Q: What does r2SCAN give for antimony on the aluminum sublattice at the Al-core 30° Shockley partial dislocation in AlSb in F-43m (Burgers vector 1/6⟨112⟩, line along ⟨110⟩, glide plane (111), core structure: glide set, with its core atoms paired along the line, one defect per 17.5 Å of line)?
A: The dNN(Sb), bulk, q = +1 is 2.91 Å, the Lowdin charge of Sb, bulk defect in charge state +1 is 0.20 e and the Hirshfeld magnetic moment of Sb in the bulk in charge state +1 is 0.05 μ_B.